Simulation summary

| Compound | Symmetry | System | Theory | Remark | Result |
|---|---|---|---|---|---|
| Co2Ni2Si3Ge | P1 | periodic 2/2 multilayer | PBE | - | DOS within ~0.4 eV of E_F 0.338 states/eV per atom |
| AlInGaP2As | Pmm2 | periodic 2/2 multilayer | PBE | - | formation energy from the elements -0.38 eV/atom |
| SnCdSeS | R-3m | periodic 4/4 multilayer | PET-OMat-S (machine-learned potential) | - | average volume per atom 24.4 Å^3/atom |
| BaSrAl8 | P4/nmm | periodic 2/2 multilayer | PBEsol | - | formation energy from the elements -0.23 eV/atom |
| SnGeSe4 | I-4 | - | PBE | - | average volume per atom 32.0 Å^3/atom |
| C15 ZrV2 | - | - | PBEsol | - | formation energy from the elements 0.04 eV/atom |
| In2GaSe4 | - | 2D sheet | rev-vdW-DF2 | doubtful: it includes the strain energy of another functional's geometry | formation energy from the elements -0.41 eV/atom |
| Mg4SSeTe2 | P4mm | - | LDA | doubtful: it includes the strain energy of another functional's geometry | formation energy from the elements -1.07 eV/atom |